Pb2ZrTiO6 (Pmm2) by r²SCAN0 -> theoretical widest DOS gap near the Fermi level E_F 4.649 eV, theoretical E_LUMO − E_HOMO 4.649 eV